First-principles data

formula, case, method, Ir–H bond length [Å], lower end of the Ir–Ir bond-length range [Å], longest Ir–Ir bond length [Å]
Ir(111) with one fcc-bound O atom per four top-layer Ir atoms (2×2 periodicity), "surface Ir atom (bonded to H and 9 Ir; 1.2 Å below the adsorbate-free surface's top heavy atom; one of 2 alike) beside intact adsorbed SiMe2(NMe2)2, surface coverage 0.98 nm⁻²", r²SCAN+rVV10, 1.87, 2.70, 2.72